First-principles data

PBE predicts that PbSb (No. 225) (lattice parameters set to PbBi values) has a longitudinal speed of sound in a polycrystal of 2.498 km/s, a transverse speed of sound in a polycrystal of 1.367 km/s and an elastic Debye temperature of 138.9 K. PET-OMAD-S (machine-learned potential) predicts that BaB6 (No. 221) has a longitudinal speed of sound in a polycrystal of 8.866 km/s, a transverse speed of sound in a polycrystal of 5.805 km/s and an elastic Debye temperature of 852.9 K. Measurements on BaB6 (Pm-3m) find a Debye temperature of 824 K.